Computed values

At the r2SCAN+rVV10 level, the band of the bend of GeH bonded to three Ge (4 modes per cell) beside the reacting site before the step H2S(g) → SH* + H* (at two bonded surface atoms (bare Ge and bare Ge)) on otherwise hydrogen-covered germanium (110) face (slab model with a cell area of 1.4 nm²) shows a lower end of the band's harmonic frequency range of 569 1/cm and a harmonic frequency ω of the band's highest-frequency mode of 580 1/cm.
At the DFT (r2SCAN) level, a Zn atom (bonded to 4 O; 3.68 Å from the defect) at an O vacancy (charge 0; the missing O was bonded to 2 Ga and 1 Zn; nearest metals Zn at 1.5 Å, Ga at 1.9 Å, Ga at 2.4 Å, Ga at 2.9 Å and Zn at 3.2 Å) in a-GaZnO (Ga:Zn = 1:2) (remark: not checked against measurements; a learned potential made the glass; includes a lasting rearrangement of the glass; with the core hole its sign may differ) shows an initial-state Zn 1s core-level binding energy shift relative to the Zn average in the defect-free film of 0.07 eV and a change in the atom's initial-state Zn 1s binding energy on introducing the defect of 0.16 eV.